film of fcc Al (110) on orthorhombic Au2O3 (110) by r2SCAN+rVV10 (remark: this method failed a lab check: work of separation) -> work of separation 6.29 J/m²
film of trigonal CaMg2Sb2 (0001) on cubic BaSnO3 (110) by r2SCAN+rVV10 -> work of separation 1.21 J/m², shortest distance across 1.90 Å, interface dipole -0.938 eV
film of body-centered tetragonal In (110) on CsCl-type SmRh (110), coincidence cell 2 by r2SCAN+rVV10 -> work of separation 2.11 J/m², shortest distance across 2.63 Å, contact potential 0.617 eV
P63/mmc C(0001) on Pm-3m SrTiO3(100) by r2SCAN+rVV10 (remark: this method failed a lab check: work of separation) -> work of separation 0.432 J/m²
W(110) on Al2O3(0001) (corundum structure) by r2SCAN+rVV10 (remark: this method failed a lab check: a work of adhesion's change between two substrates) -> work of separation 1.37 J/m², work of adhesion (at most twice the metal's surface energy) 1.37 J/m², contact angle 131 degrees
film of trigonal BaZnO2 (10-10) on rhombohedral Al4C3 (0001) by r2SCAN+rVV10 -> work of separation 1.82 J/m², shortest distance across 1.84 Å, interface dipole 0.0113 eV
film of TiO2 (110) [P42/mnm] on orthorhombic BiF3 (010) by r2SCAN+rVV10 -> work of separation 0.836 J/m², shortest distance across 1.94 Å, interface dipole 0.469 eV
film of tetragonal Cs2HgO2 (101) on orthorhombic SrHfO3 (010), coincidence cell 2 by r2SCAN+rVV10 -> work of separation 1.05 J/m², shortest distance across 2.13 Å, interface dipole -3.47 eV